First-principles data

| Compound | System | Method | Remark | Result |
|---|---|---|---|---|
| gaseous InBr | name: indium monobromide | ωB97X-D3(BJ) | - | distance between the indium and bromine atoms 2.530 Å |
| gas-phase reaction Sn(iBu)Cl3 → SnCl3 + iBu | - | PBE0-D3(BJ) | - | length of the Sn-C bond to the dissociating ligand before dissociation 2.133 Å; total Wiberg-Mayer bond order to the leaving ligand 0.85; relaxed force constant (1/compliance constant) of the scissile bond 207 N/m; Bader charge of the leaving ligand in the reactant -0.19 e; ΔE_elec for dissociation into unrelaxed fragments 306 kJ/mol |
| Mo monomer on Cu(100) with a quarter of the first-layer atoms replaced by Pt | - | transition-state theory on RPBE with r²SCAN+rVV10's prefactor | not checked against measurements; functionals disagree on its spin; the added element's arrangement is assumed | hopping rate per path in the easiest direction at 25 °C 69 s⁻¹; hopping rate per path in the easiest direction at 100 °C 9400 s⁻¹; hopping rate per path in the easiest direction at 250 °C 2.6e+06 s⁻¹; hopping rate per path in the easiest direction at 400 °C 5.7e+07 s⁻¹ |
| alpha-aluminum oxide | Ag_i defect | HSE06 hybrid DFT | a lower state may be missing; the guest may have taken a host atom's site; less sure for a partly filled d or f shell; a charge may not be stable; the carriers may be the host's own; the host's gap may be too narrow; this method missed its lab check | (3+/4+) thermodynamic transition level above the valence band edge 0.18 eV; (3+/4+) thermodynamic transition level below the conduction band edge 7.93 eV |